First-principles data

r2SCAN meta-GGA run on niobium trialuminide in I4/mmm, D022 structure, in shear on (110) along [1-10], other stresses relaxed (remark: not checked against measurements; in r2SCAN an instability sets in before the peak) finished: engineering shear strain at peak shear stress = 20.2 %
r2SCAN meta-GGA run on silicon in Fd-3m, ordered alloy formed by replacing 1 out of every 16 Si atoms with N, neutral Si15N cell of symmetry R3m, in shear on (111) along [11-2], other stresses relaxed (remark: not checked against measurements; the structure may change to another form before the highest stress; the cell distorts with no load, and only one orientation of that was followed; earlier instabilities weren't tested) finished: engineering shear strain at peak shear stress = 34.1 %, Δτ_ideal/τ_ideal(pure host) = -38.0 %